Calculated properties

BiFe₂AlO₆ (R3), neutral point defect V_{Al}, 40-atom supercell, elemental reference states by PBE (remark: doubtful) -> formation energy 6.68 eV
MgZnSe2 (P3m1), neutral Zn interstitial, 36-atom cell, from the pure elements by PBE (remark: doubtful: it includes the strain energy of another functional's geometry) -> formation energy 2.45 eV
Ge₉Sn (R3m), neutral point defect V_{Ge} (site 5 of 9), Sn-rich environment, 30 atoms per supercell by PBEsol (remark: doubtful) -> formation energy 2.47 eV
SnSiO₄ (P4̄2₁m), neutral point defect V_{Sn}, 24-atom supercell, elemental reference states by RPBE (remark: doubtful: it includes the strain energy of another functional's geometry) -> formation energy 9.04 eV
In₆P₃As₂Sb (P4̄m2), neutral point defect Inᵢ, 24-atom supercell, elemental reference states by LDA (remark: doubtful: it includes the strain energy of another functional's geometry) -> formation energy 1.88 eV
Pt₂SSe₂Te (Pm), neutral point defect V_{Se} (site 1 of 2), 24-atom supercell, elemental reference states by rev-vdW-DF2 (remark: doubtful: it includes the strain energy of another functional's geometry) -> formation energy 1.90 eV
WVS₄ (P6̄m2), neutral point defect v_{S} (next to 3 W), 24-atom supercell, elemental reference states by SevenNet-l3i5 (machine-learned potential) (remark: doubtful: it includes the strain energy of another functional's geometry) -> formation energy 2.68 eV
CsOs2O6 (Fd-3m), neutral Cs interstitial, 36-atom cell, from the pure elements by r2SCAN (remark: doubtful: it includes the strain energy of another functional's geometry) -> formation energy 0.53 eV